Calculated properties

1. Tb/In2AsP(001) Schottky contact: DFT (r2SCAN) specific interfacial energy -3.70 J/m^2
2. LuSi/SiGe(100) Schottky contact: DFT (r2SCAN) specific interfacial energy 0.872 J/m^2
3. RuO2/InP(100) Schottky contact: DFT (r2SCAN) specific interfacial energy -2.30 J/m^2
4. Hf/AlAs(001) Schottky contact: DFT (r2SCAN) specific interfacial energy -0.0503 J/m^2
5. Au on BAs(110): DFT (r2SCAN) specific interfacial energy 1.22 J/m^2
6. Pb/ZnTe(001) Schottky contact: DFT (r2SCAN) specific interfacial energy 0.320 J/m^2
7. MoSi2/InAs(100) Schottky contact: DFT (r2SCAN) specific interfacial energy 1.99 J/m^2
8. TiSi2/GaSb(100) Schottky contact: DFT (r2SCAN) specific interfacial energy 1.24 J/m^2
9. Zn/BeTe(110) Schottky contact: DFT (r2SCAN) specific interfacial energy 0.449 J/m^2
10. Al/InGaAs2(110) Schottky contact: DFT (r2SCAN) specific interfacial energy 0.429 J/m^2
11. Sr5Si3/Ge(111) Schottky contact: DFT (r2SCAN) specific interfacial energy -0.0276 J/m^2
12. Au on CdZnTe2(001): DFT (r2SCAN) specific interfacial energy 0.626 J/m^2